Simulation summary

Formula; System; Functional; Remark; Work of adhesion between lower Cu and upper Rh2Si [J m-2]
fcc Cu(111) / Pnma Rh2Si(010) junction; listed bottom to top, 14:2 surface-cell match, strain ≤ 2.7%, close-packed rows parallel; DFT-PBEsol; "the same calculation in r2SCAN missed its lab check; an idealized interface"; 3.15